Calculated properties

* gaseous FeO(OH), name: hydroxooxoiron: ωB97M-V//ωB97X-D3(BJ) (remark: a ground state's spin is unsure) spin multiplicity of the lowest electronic state 6
* CdCoLa$_{4}$ [F$\bar{4}$3m, no. 216], r2SCAN structure: r²SCAN with spin–orbit coupling + Boltzmann transport with a constant mean free path (remark: not checked against measurements) [ρ(B) − ρ(0)]/ρ(0) (orbital, B ⊥ J, mean of three axes, Bλ = 100 T nm) 3.7 %, [ρ(B) − ρ(0)]/ρ(0) (orbital, B ⊥ J, mean of three axes, Bλ = 1000 T nm) 93 %, longitudinal orbital magnetoresistance Δρ/ρ at Bℓ = 100 T nm, averaged over three axes 1.2 %, longitudinal orbital magnetoresistance Δρ/ρ at Bℓ = 1000 T nm, averaged over three axes 15 %
* ferroelectric lithium niobate, ruthenium interstitial ($\mathrm{Ru_{i}}$): DD-RSH-CAM (remark: a lower state may be missing; less sure for a partly filled d or f shell; the guest may have taken a host atom's site; this method missed its lab check) (2+/+) double donor level above the valence band 5.00 eV, (2+/+) double donor level below the conduction band 1.30 eV, (+/0) donor level above the valence band 5.68 eV, (+/0) donor level below the conduction band 0.61 eV
* TiClBr⁻(g) → TiBr⁻(g) + Cl(g): ωB97M-V//ωB97X-D3(BJ) (remark: not checked against measurements; a ground state's spin is unsure; the ion may have a lower form) fragmentation energy at 0 K 5.11 eV
* amorphous In-Ga-O with In:Ga = 3:1, O atom (bonded to 3 In and 1 Ga; to 2 In and 1 Ga without the defect; 2.70 Å from the defect) at an O vacancy (charge +2; the missing O was bonded to 4 In and 1 Ga; nearest metals Ga at 2.2 Å, In at 2.2 Å, In at 2.4 Å, In at 2.5 Å and In at 2.6 Å): HSE06 on r²SCAN geometries (remark: such values missed their lab check; a learned potential made the glass; includes a lasting rearrangement of the glass) ¹⁷O quadrupolar coupling constant C_Q 2.87 MHz
* α-cristobalite SiO$_{2}$(101) with single silanols (one OH per surface Si) at 4.9 per nm², reaction O-H* + VOCl3 → O-VOCl2* + HCl (first ligand exchange), 1.63 nm² cell: RPBE//r²SCAN+rVV10 (remark: not checked against measurements) adsorption energy prior to reaction, negative for binding 0.43 eV, reaction energy after desorption of the gaseous product, relative to the separated reactants 0.19 eV, reaction energy for the lowest-energy site found, between separated reactants and separated products 0.09 eV, pre-desorption reaction energy, from separated reactants to adsorbed products 0.15 eV, product desorption energy 0.04 eV
* uncovered (111) face of iridium, surface Ir atom (bonded to 9 Ir, and to O of the adsorbate; 0.1 Å above the adsorbate-free surface's top heavy atom; one of 6 alike) beside reacted O3 (split into O2 (on Ir) and O (on Ir)), coverage 0.98 per nm²: PBEsol ΔSCF on r²SCAN+rVV10 geometries (remark: other products may be lower) iridium 4f7/2 electron binding energy below the Fermi level after calibration against a single experimental peak 60.61 eV, XPS chemical shift of Ir 4f7/2 from the substrate component -0.20 eV
* cubic yttrium oxide, interstitial oxygen ($\mathrm{O_{i}}$), charge -1, spin 1/2, about C1 symmetry, nucleus: O with 4 Y at 2.23 to 2.30 Å, 2.71 Å from the atom with the most spin: HSE06 (remark: this charge is never the stable one) p-projected spin magnetization within the atom's PAW sphere 0.039 electrons
* reaction Rh(cod)(Cp)* → Rh(cyclo[CH2CH2CHCHCH2CHCHCH])(Cp)* + H* on Rh(111) precovered with 5.7 NH per nm², 1.57 nm² cell, cod: 1,5-cyclooctadiene: RPBE//rev-vdW-DF2 (remark: the reactant is unbound in this method, so this means little) energy barrier for the surface reaction from the adsorbed initial state 1.91 eV
* dissociative electron ionisation of isolated PdO(OH) (products: PdO, OH⁺, 2 e⁻): ωB97M-V//ωB97X-D3(BJ) (remark: not checked against measurements) thermodynamic threshold energy at 0 K 15.50 eV
* decomposition of adsorbed Mo(NH$_{3}$)F$_{3}$ to adsorbed MoF$_{3}$ and NH$_{3}$ over the Mo/N-terminated (001) surface of β-Mo$_{2}$N: harmonic transition-state theory on rev-vdW-DF2 (remark: this method missed its lab check on barriers) log10 k$_{f}$(200 °C) in s⁻¹ 2.8, log10 k$_{f}$(300 °C) in s⁻¹ 4.5, log10 k$_{f}$(400 °C) in s⁻¹ 5.7
* alpha-Ga2O3 [R-3c], interstitial Cr: r²SCAN with HSE06 band edges (remark: a lower state may be missing; less sure for a partly filled d or f shell; an unsure finite-size correction; the carriers may be the host's own; a charge may not be stable; the host's gap may be too narrow) (5+/4+) transition level above the valence band 0.39 eV, (5+/4+) transition level below the conduction band 4.25 eV